an m-Hf₀.₅Zr₀.₅O₂ (010) slab in vacuum (P21/c, 6 cation layers) (Hf and Zr on alternating planes, each surface covered with 1 H₂O per 27 Å² cell) was studied in r²SCAN+rVV10 (remark: not checked against measurements; sensitive to the arrangement of H), where its ⟨M–O⟩ bond length of 2-coordinated O at the higher-vacuum-level termination equals 2.01 angstrom, its mean net atomic charge from Bader analysis for oxygen bonded to 2 cations at the surface with the higher vacuum energy level equals -1.26 e, its ⟨M–O⟩ bond length of 3-coordinated O at the higher-vacuum-level termination equals 2.15 angstrom, its mean net atomic charge from Bader analysis for oxygen bonded to 3 cations at the surface with the higher vacuum energy level equals -1.33 e, its average cation–OH bond length for OH coordinated to 2 cations on the higher-vacuum-level face equals 2.15 angstrom and its ⟨q_Bader⟩ for OH coordinated by 2 cations on the higher-E_vac surface equals -0.68 e.

a free-standing (001) film of 6 cation layers cut from polar orthorhombic (Pca21) HfO2 (polar axis c, with 1 × (Cl⁻ added on the positive face and H⁺ added on the negative face) per 26 Å² cell) was studied in r²SCAN+rVV10 (remark: not checked against measurements), where its avg. O bond length (O CN = 2, negative polar face) equals 2.00 angstrom, its average Bader charge of O bonded to 2 cations at the negative polar face equals -1.25 e, its avg. O bond length (O CN = 3, negative polar face) equals 2.16 angstrom, its average Bader charge of O bonded to 3 cations at the negative polar face equals -1.35 e, its average cation–OH bond length for 2-fold coordinated OH on the negative polar surface equals 2.16 angstrom and its mean Bader charge on OH bonded to 2 cations at the negative polar face equals -0.67 e.

a free-standing (100) film of 5 cation layers cut from brookite (Pbca) TiO2 (indexed on a 9.2 × 5.4 × 5.1 Å cell, bare) was studied in r²SCAN+rVV10 (remark: not checked against measurements), where its average M–O_2c bond length at the lower-vacuum-level surface equals 1.83 angstrom, its mean net Bader charge of O with 2 nearest-neighbor cations at the face with the lower E_vac equals -1.06 e, its average M–O_3c bond length at the lower-vacuum-level surface equals 1.95 angstrom and its mean net Bader charge of O with 3 nearest-neighbor cations at the face with the lower E_vac equals -1.17 e.

a freestanding (110)-oriented ZrO₂ thin film 7 cation layers thick, cut from the ferroelectric orthorhombic Pca2_1 phase (polar along c, both faces bare) was studied in r²SCAN+rVV10 (remark: not checked against measurements), where its ⟨M–O⟩ bond length of 2-coordinated O at the higher-vacuum-level termination equals 2.03 angstrom, its mean net atomic charge from Bader analysis for oxygen bonded to 2 cations at the surface with the higher vacuum energy level equals -1.28 e, its ⟨M–O⟩ bond length of 3-coordinated O at the higher-vacuum-level termination equals 2.15 angstrom and its mean net atomic charge from Bader analysis for oxygen bonded to 3 cations at the surface with the higher vacuum energy level equals -1.33 e.

Within r²SCAN+rVV10, a free-standing θ-Al₂O₃(2̄01) slab (C2/m) with 2 cation layers (indexed with a = 11.8 Å, b = 2.9 Å, c = 5.6 Å, no adsorbates) (remark: not checked against measurements; the film left that phase as it relaxed, and what it became depends on the search) is found to have a ⟨M–O⟩ bond length of 2-coordinated O at the higher-vacuum-level termination of 1.67 angstrom, a mean net atomic charge from Bader analysis for oxygen bonded to 2 cations at the surface with the higher vacuum energy level of -1.62 e, a ⟨M–O⟩ bond length of 3-coordinated O at the higher-vacuum-level termination of 1.79 angstrom, a mean net atomic charge from Bader analysis for oxygen bonded to 3 cations at the surface with the higher vacuum energy level of -1.68 e, a ⟨M–O⟩ bond length of 4-coordinated O at the higher-vacuum-level termination of 1.92 angstrom and a mean net atomic charge from Bader analysis for oxygen bonded to 4 cations at the surface with the higher vacuum energy level of -1.70 e.